Calculations on Na2CdBr4 (space group Cmmm) (-1.5% uniaxial strain along [001]) with HSE06 yield a maximum first-shell Cd–neighbour separation r_max of 2.806 Å and an average lateral strain of 0.428 %. Calculations on Hg₂Cd₃Se₄Te (space group No. 44) ((100) plane strained biaxially by -2%) with r2SCAN yield a maximum first-shell Cd–neighbour separation r_max of 2.795 Å and a perpendicular strain ε_⊥ along the (100) normal of 2.086 %. With r2SCAN+D3(BJ), we obtain for C₁₀H₁₀Cl₂CdN₆O₂ (space group No. 2) a maximum first-shell Cd–neighbour separation r_max of 2.606 Å. With HSE06, we obtain for Ag₂CdSiS₂Se₂ (space group No. 5) (uniaxial strain ∥ [010]: +0.8%) a maximum first-shell Cd–neighbour separation r_max of 2.676 Å and an average lateral strain of -0.311 %. With HSE06, we obtain for LiCdInSe₃ (space group No. 8) ((010) plane strained biaxially by +1%) a maximum first-shell Cd–neighbour separation r_max of 2.718 Å and a perpendicular strain ε_⊥ along the (010) normal of -0.677 %. Calculations on Pb₃CdSeTe₃ (space group No. 8) ((001) plane strained biaxially by +2%) with r2SCAN yield a maximum first-shell Cd–neighbour separation r_max of 3.735 Å and a perpendicular strain ε_⊥ along the (001) normal of -1.839 %. With r2SCAN, we obtain for Sr₂CdGeN (space group No. 11) ((001) plane strained biaxially by -3%) a maximum first-shell Cd–neighbour separation r_max of 2.155 Å and a perpendicular strain ε_⊥ along the (001) normal of 2.276 %. Calculations on Pd₂CdIn₅ (space group No. 38) with r2SCAN yield a maximum first-shell Cd–neighbour separation r_max of 2.896 Å. Calculations on CdZnTe₂ (space group No. 33) (uniaxial strain ∥ [001]: -3.6%) with r2SCAN yield a maximum first-shell Cd–neighbour separation r_max of 2.833 Å and an average lateral strain of 0.976 %.